First-principles data

surface-hydroxylated (0001) α-Al2O3 (areal density of bridging OH = 15.3 nm⁻²), Mo atom (in F4Mo; bonded to 4 F, and to 3 O of the surface) of the adsorbed product of the step O-H* + O-MoF5* → (O)2MoF4* + HF (earlier: MoF6 binds at O-H and loses F as HF), 0.73 nm⁻² coverage by r2SCAN on r2SCAN+rVV10 geometries (remark: the product may have lower forms) => Bader charge of Mo (ground state) 3.01 e
α-cristobalite SiO2 (101) with silanol number αOH = 4.9 nm⁻² (single silanols), Mo atom (in Cl2HMoOS; bonded to O, 2 Cl and S, and to O of the surface) of the adsorbed product of the step O-MoOCl3* + H2S → O-MoOCl2(SH)* + HCl (earlier: MoOCl4 binds at O-H and loses Cl as HCl), 0.61 nm⁻² coverage by r2SCAN on r2SCAN+rVV10 geometries (remark: the product may have lower forms; less sure, as electrons probably drifted into a level that the hole pulls down) => Bader charge of Mo (with the core hole, counting its charge) 2.05 e, adsorbate's gain of Bader electrons with the core hole (which overstates the charge transfer) 0.36
molybdenite (MoS2) in P63/mmc, no. 194, F at the S position, 2H polytype, at the measured lattice, charge -1, atom: Mo with 1 F at 2.16 Å and 5 S at 2.39 to 2.41 Å, 2.2 Å from the defect by DFT-r2SCAN => Bader charge of Mo (ground state) 1.32 e, change in the Bader charge of Mo (from the perfect crystal) 0.06 e
added Mo atom in a-SiO2, in charge state +1, mean value across supercells by DFT-r2SCAN (remark: a learned potential made the glass) => Bader charge of Mo (at the start of migration) 1.14 e, net spin moment (at the start of migration) 4 μB, distance from Mo to its nearest atom (at the start of migration) 2.07 Å, strain energy of the glass (at the start of migration) 3.29 eV
bare Mo(110), surface Mo atom (bonded to H and 10 Mo; level with the adsorbate-free surface's top heavy atom; one of 4 alike) beside reacted H2Se (split into Se (on Mo) and 2 × H (on Mo)), coverage 0.89 per nm² by r2SCAN on r2SCAN+rVV10 geometries (remark: other products may be lower) => Bader charge of Mo (ground state) 0.13 e, Bader charge of Mo (with the core hole, counting its charge) -0.32 e, range of the initial-state Mo 3d5/2 shifts over the like atoms (highest less lowest) 0.05 eV
TiN(111), with a full layer of O in the places of the next N, and H on one O in three, Mo atom (bonded to 6 F, and to Ti of the surface) of intact adsorbed MoF6, coverage 1.08 per nm² by r2SCAN on r2SCAN+rVV10 geometries (remark: an idealized termination; may be in another magnetic state; a bond of the surface opens) => Bader charge of Mo (ground state) 2.48 e, Bader charge of Mo (with the core hole, counting its charge) 2.14 e, local spin moment of Mo (ground state) 0.00 μB, local spin moment of Mo (with the core hole) 1.83 μB, adsorbate's gain of Bader electrons with the core hole (which overstates the charge transfer) 1.25
Ru(0001) (clean surface), Mo atom (in F5Mo; bonded to 5 F, and to Ru of the surface) of the adsorbed product of the step MoF6 → MoF5* + F*, 0.99 nm⁻² coverage by r2SCAN on r2SCAN+rVV10 geometries (remark: the product may have lower forms) => Bader charge of Mo (ground state) 2.12 e, Bader charge of Mo (with the core hole, counting its charge) 1.73 e, adsorbate's gain of Bader electrons with the core hole (which overstates the charge transfer) 1.20
one Mo adatom on freestanding monolayer h-BN with a single V_B, in-plane lattice expanded by 4% biaxially, at its adsorption site by r2SCAN+rVV10 => Bader charge of Mo 1.45 e, Hirshfeld moment of Mo 2.55 μB, net spin moment 3 μB, shortest Mo-N distance 1.95 Å
dimerized Si(100) (2×1) with a monolayer of H, one on each dimer atom, Mo atom (in ClMoO2; bonded to 2 O and Cl, and to Si of the surface) of the adsorbed product of the step Si-H* + MoO2Cl2 → Si-MoO2Cl* + HCl, 0.85 nm⁻² coverage by r2SCAN on r2SCAN+rVV10 geometries (remark: the product may have lower forms; less sure, as electrons probably drifted into a level that the hole pulls down) => Bader charge of Mo (with the core hole, counting its charge) 1.58 e, adsorbate's gain of Bader electrons with the core hole (which overstates the charge transfer) 0.87
one Mo atom adsorbed on 6% biaxially tensile-strained free-standing pristine graphene, at its adsorption site by r2SCAN+rVV10 => Bader charge of Mo 0.95 e, Hirshfeld moment of Mo 0.00 μB, net spin moment 0 μB, shortest Mo-C distance 2.21 Å
one Mo atom on a substrate-free GaS single layer with an isolated S vacancy in the uppermost S plane, adsorbed from above by r2SCAN+rVV10 => Bader charge of Mo 0.55 e, Hirshfeld moment of Mo 1.87 μB, net spin moment 2 μB, shortest Mo-Ga distance 2.47 Å, shortest Mo-S distance 2.54 Å
Ta in Im-3m, no. 229, Mo_Ta at the unstable stacking fault along the 1/2[1-11] slip path on (110) by DFT-r2SCAN => Bader charge of Mo (on the site nearest the fault plane) -0.66 e, distance from Mo to its nearest atom (on the site nearest the fault plane) 2.745 Å, Bader charge of Mo (far from the fault) -0.65 e, distance from Mo to its nearest atom (far from the fault) 2.801 Å, relaxation volume (far from the fault) -2.7 Å³
Mo_W in a-W2N, site-averaged by DFT-r2SCAN (remark: a learned potential made the glass) => Bader charge of Mo 0.33 e, Bader volume of Mo 15.1 Å³, magnetic moment of Mo 0.0 μB, distance from Mo to its nearest atom 2.36 Å
Mo single atom + V_S(top) + V_S(bottom), same column, in free-standing 1H-WS2 monolayer, at its adsorption site by r2SCAN+rVV10 => Bader charge of Mo 0.52 e, Hirshfeld moment of Mo 1.75 μB, net spin moment 2 μB, shortest Mo-W distance 2.60 Å
clean C54-TiSi2(001) slab, Mo atom (in F4Mo; bonded to 4 F, and to 2 Si of the surface) of reacted MoF6 (split into F4Mo (on Si and Ti) and 2 × F (on Ti)), 0.64 nm⁻² coverage by r2SCAN on r2SCAN+rVV10 geometries (remark: the thin slab distorts; the surface is metastable, as it has a lower form; other products may be lower) => Bader charge of Mo (ground state) 1.54 e, Bader charge of Mo (with the core hole, counting its charge) 1.12 e, adsorbate's gain of Bader electrons with the core hole (which overstates the charge transfer) 1.32
bare RuAl(110), Mo atom (bonded to 5 Cl, and to Al of the surface) of intact adsorbed MoCl5, coverage 1.00 per nm² by r2SCAN on r2SCAN+rVV10 geometries (remark: at best metastable, as a reacted form is lower) => Bader charge of Mo (ground state) 1.32 e, local spin moment of Mo (ground state) -1.48 μB